According to r2SCAN, Zr_La in hexagonal La₂O₃ (charge -1) has a Bader charge of La (mean over 2 atoms 4.0 Å from the defect's centre) of 2.08 e. According to CCSD(T)//ωB97X-D3(BJ), the gas-phase dissociation SiMe3(OiPr) → SiMe3 + OiPr (remark: not checked against measurements) has a bond dissociation energy at 0 K of 5.20 eV.